First-principles data

r2SCAN with semicore states predicts that a Ga atom (bonded to 4 O at 1.85 to 1.94 Å) in a-InGaZnO4 (low density, 5.24 g/cc) (quenched structure 2, no defects) (remark: such values missed their lab check; a learned potential made the glass) has a ⁷¹Ga quadrupole coupling constant (C_Q) of 18.8 MHz. rev-vdW-DF2 predicts that cyclo[CH(CH2CH3)CH2CH2CH2CH2]* ⟶ cyclo[C(CH2CH3)CH2CH2CH2CH2]* + H* on RuAl(100) with Al termination (remark: this method missed its lab check) has an activation energy from the adsorbed reactant of 1.59 eV and an E_TS relative to the gas-phase reactant of 1.03 eV. transition-state theory on ωB97M-V//r2SCAN+rVV10 gives the reaction O-H* + Hf(OtBu)4 → O-Hf(OtBu)3* + tBuOH (Hf(OtBu)4 = tetrakis(tert-butoxo)hafnium) at a full inhibitor layer of (dimethylamino)trimethylsilane (bound by SiMe3(NMe2) + H* → SiC3H9* + C2H7N; 2.8 per nm²) on amorphous SiO2 with 4.1 OH per nm² (1.45 nm² cell, gas at 10 Pa) (remark: not checked against measurements; from a constrained structure, not a true saddle; one patch of a glass that a learned potential made; the slab has a lower form; with estimated vibrations) an Arrhenius activation energy referenced to the adsorbed state at 250 °C of 1.82 eV, a log10[k(250 °C)/s⁻¹] for the adsorbed precursor state reacting of -8.8 and a log10 of the reaction probability per impingement at T = 250 °C of -21.7. rev-vdW-DF2 predicts that solid Ga(C3H9As)I3 (C3H9As has SMILES C[As](C)C) (molecular crystal, space group P-1) (remark: this method missed its lab check on differences between like compounds; probably too high, as the crystal has no thermal expansion or disorder) has a sublimation entropy ΔS_sub at 298 K and 1 bar of 210 J/(mol K). r2SCAN ΔSCF predicts that a Zr atom (bonded to 5 O at 1.95 to 2.23 Å and 1 N at 2.20 Å; 2.3 Å into the monoclinic ZrO2(010) from the electrode's outer plane) in a stack of metal-insulator-metal stack of monoclinic (010) ZrO2 with (001) TiN electrodes (remark: atoms' shifts narrowly missed their lab check; one small model of the interface; the stack has a lower, rebuilt form; the stack's own moments are left out; a final state screened by an electron from the metal, up to 1 eV under the poorly screened one; the oxide's binding energies are probably too high) has a shift in Zr 3d core-electron binding energy (CEBE) on going from ZrF4 gas (vacuum-level zero) to the solid (Fermi-level zero) of -9.72 eV. r2SCAN+rVV10 + SOC gives a vacancy of Pt in free-standing monolayer 1T-PtSe2 (remark: depends on the cell's size; such values missed their lab check) a (+/0) charge transition level above the VBM of 0.02 eV, a donor ionization energy (+/0) of 1.37 eV and a charge-state transition energy E(+1/0) on the absolute vacuum scale of -5.73 eV. LAK on r2SCAN geometries gives a Ga atom (neighbours O at 1.84, 1.85, 1.86 and 1.87 Å; nearest metal Zn at 2.96 Å; 4.48 Å from the defect) at an O vacancy holding two H (charge +1; as one H on metal and a hydroxyl; the missing O was bonded to 2 In and 1 Ga; nearest metals Ga at 1.9 Å, In at 2.4 Å, In at 2.5 Å, Zn at 3.2 Å and Zn at 3.7 Å) in amorphous In-Ga-Zn oxide (In:Ga:Zn = 5:1:6) (remark: not checked against measurements; a learned potential made the glass; the isotropic part lacks core polarization; this form is never the stable one in HSE06) a ⁶⁹Ga isotropic HFC constant of 73.0 MHz, a principal value of A(⁶⁹Ga) with the smallest magnitude of 69.2 MHz, a gallium-69 principal hyperfine parameter A of intermediate magnitude of 69.6 MHz and a ⁶⁹Ga hyperfine coupling A_zz (largest-magnitude principal value) of 80.2 MHz. RPBE + harmonic transition-state theory on rescaled rev-vdW-DF2 geometries and vibrations predicts that outward migration of nitrogen at the Ni/Si-terminated (111) surface of NiSi (axes b < a < c, the most weakly bound atom of an adsorbed layer of 5.2 N atoms/nm² (4 per cell), with the others left on the surface, from its most stable site up to 2.15 Å deep to that on the surface) (remark: not checked against measurements; the layer reconstructs the surface, and other reconstructions may be lower) has a log₁₀(k/s⁻¹) at 200 °C of 9.7, a log₁₀(k/s⁻¹) at 300 °C of 10.3 and a log₁₀(k/s⁻¹) at 400 °C of 10.7. r2SCAN-D4//ωB97X-D3(BJ) predicts that gaseous MnI(CO)3 (name: tricarbonyliodomanganese) (remark: not checked against measurements; the double hybrid and the other functionals disagree; a ground state's spin is unsure) has an IE_v of 9.01 eV. harmonic transition-state theory on optB88-vdW//rev-vdW-DF2 predicts that HfNCl3(ads) → HfNCl2(ads) + Cl(ads) on HfN(100) with mixed Hf/N termination (remark: the same calculation in rev-vdW-DF2 missed its lab check on barriers; the program warned about an electronic state) has a log10 of the rate constant of the forward reaction in s⁻¹ at 200 °C of 6.3, a log10 of the rate constant of the forward reaction in s⁻¹ at 300 °C of 7.4, a log10 of the rate constant of the forward reaction in s⁻¹ at 400 °C of 8.2 and a log10 of the reverse reaction rate per site in s⁻¹ at unit coverages and 300 °C of 10.0. LAK on r2SCAN geometries gives an O atom (bonded to 2 In and 2 Zn; 3.68 Å from the defect) at interstitial H (charge +1; as a hydroxyl; nearest metals Zn at 2.4 Å, In at 2.6 Å, Ga at 2.6 Å, In at 2.8 Å and In at 3.1 Å) in a-InGaZnO (In:Ga:Zn = 5:1:3) (remark: such values missed their lab check; a learned potential made the glass; the sign means little, as η is near 1) an electric quadrupole coupling constant C_Q of the O-17 nucleus of 1.65 MHz. HSE06-D3//r2SCAN+rVV10 gives SiH3(NMe2) adsorbed on hydroxylated rutile SnO2(110), with 4.7 terminal OH and 4.7 bridging OH per nm² (0.78 intact molecules per nm²) (remark: not checked against measurements; depends on the slab's thickness) a binding energy to the surface (negative if bound) of -0.70 eV. rev-vdW-DF2//r2SCAN+rVV10 predicts that the reaction Hf* + 4 F* + SiH4(g) → Hf vacancy + HfHF3(g) + SiH3F(g) at a top Hf atom (originally bonded to 5 F and 1 O) on a-HfO2 with 6.7 F/nm² (cell area 1.19 nm²) (remark: r2SCAN+rVV10 missed its lab check on which materials etch; one patch of a glass that a learned potential made; the surface is metastable, as it has a lower form) has an overall reaction energy per atom removed of 4.39 eV. PBEsol ΔSCF on r2SCAN+rVV10 geometries gives a Ga atom (bonded to Cl) of gaseous gallium monochloride (GaCl) (molecule in vacuo) (remark: its lab check passed, but lacked some of these elements) a Ga 2p3/2 BE shift vs. Ga with 3 C neighbors in gaseous Me3Ga of 2.23 eV. r²SCAN predicts that Ga replacing Ir at the peak of the γ-surface path for a 1/6[11-2] displacement on (111) in iridium (Ir) (space group Fm-3m) (remark: not checked against measurements) has a segregation energy at the site closest to the fault plane (negative = bound) of -0.174 eV and a change in fault energy per 1% of sites, estimated for a dilute random solid solution of -9.7 mJ/m². r2SCAN on r2SCAN+rVV10 geometries gives intact adsorbed Ta(NMe2)5 on clean TiN(100) surface (adsorbed at an areal density of 0.86/nm²) a work function after adsorption of 2.57 eV. scalar-relativistic MP2 predicts that a free pair of neutral cadmium and platinum atoms (lowest state identified, atoms colliding head-on, vs. initial relative kinetic energy) (remark: not checked against measurements) has a distance of closest approach r_0 at E = 300 eV of 0.996 angstrom. r2SCAN+rVV10 predicts that a single Cu adatom on one layer of pseudomorphic Ir on Ru(0001) (remark: this method missed its lab check on metal adatoms; the added element's arrangement is assumed) has a ΔE_ads from the free atom (negative = exothermic) of -3.567 eV. r2SCAN-D4/SMD//B3LYP-D4 predicts that the Si-N bond-breaking reaction in wet etching of silicon nitride by aqueous F⁻ (cluster model SiH(OH)2-NHSiH3) (explicit solvation by 3 further H2O, 1 mol dm⁻³ etchant, by an associative mechanism) (remark: this method missed its lab check; in ωB97M-V/SMD it lies below a neighboring minimum, so is no barrier from that side) has a Gibbs free energy of TS3 (Si-N bond cleavage and H transfer) relative to the separated reactants at 25 °C of 36.4 kJ mol⁻¹. r²SCAN gives TiAlN2 (space group I41/amd) a ΔE_f of -1.6 eV/atom. LDA gives polar orthorhombic (Pca21) ZrO2 ((101) film at +2% biaxial strain, single domain, axis 1 the long one and 3 along the polarization as counted from fluorite) (remark: not checked against measurements) an effective piezoelectric coefficient d33,f of a clamped film along the film normal of -2.16 pm/V. optB88-vdW//rev-vdW-DF2 gives the reaction SiH2OC(CH3)(CHC(CH3)(O))* → acac* + SiH2* on Cu(111) (acac: acetylacetonate) (remark: the same calculation in rev-vdW-DF2 missed its lab check) an activation energy from the adsorbed reactant of 0.89 eV. PBEsol ΔSCF on r2SCAN+rVV10 geometries gives a C atom (in C6H18N3Zr; bonded to 3 H and N; one of 6 alike) of the adsorbed product of the step O-H* + Zr(NMe2)4 → O-Zr(NMe2)3* + HNMe2 on hydroxylated α-Al2O3(0001), with 15.3 bridging OH per nm² (coverage 0.73 per nm²) (remark: not checked against measurements; the product may have lower forms) a binding-energy shift of the C 1s photoelectron peak relative to the C site bonded to 3 H and N in the gas-phase TDMAZ precursor of -1.57 eV. r2SCAN on HSE06 geometries gives Mg_Si–O_N in β-silicon nitride (S = 1/2 center of charge 0 and roughly C1 symmetry, on the N site coordinated by 3 Si at 1.74 Å on average) a combined contribution of all magnesium atoms to the net spin magnetisation of 0.00 electrons, a combined contribution of all nitrogen atoms to the net spin magnetisation of 1.00 electrons, a combined contribution of all oxygen atoms to the net spin magnetisation of 0.00 electrons and a combined contribution of all silicon atoms to the net spin magnetisation of 0.00 electrons.